compound & system & method & remark & Fermi-level-independent charge state within the band gap of Si [e] \\
\hline
Si dangling bond (backed by two Si and one O) with B in place of the Si near the interface of HfO2/SiO2 on Si(001) & 0.6 Å into the Si from interface 1, the upper (001) face of Si against SiO2 & DFT-HSE06 & one site in one model; shallow levels aren't counted & 0.00 \\
Si dangling bond (backed by two Si and one O) with added F near the interface of SiO2 on Si(001) (model 3) & 0.8 Å into the Si from interface 2 & HISS & one site in one model; shallow levels aren't counted; a lower structure may be missing & 0.00 \\